Calculated properties

Formula & Case & Functional & Remark & Reaction energy from the separated reactants to the product [eV] \\
\hline
(2×1) Si(100) with Cl on every dimer atom, one each & etch step Cl2(g) → Cl (near the surface, with no covalent bond to it) + Cl (on a further Si), with none of the surface's bonds parted (the first reaction of Cl2 near the Si-Ge back bond of (*Ge)SiCl3; once the site has reacted with 2 Cl2; Ge in place of two of the site's Si neighbours), A = 1.18 nm² per surface cell & RPBE//r²SCAN+rVV10 & not checked against measurements; includes the strain of a crowded layer; the product is barely a minimum & 1.97 \\